According to PET-OMat-S (machine-learned potential), MnFe8Co3Pt4 [P4mm] has a K0 of 193 GPa.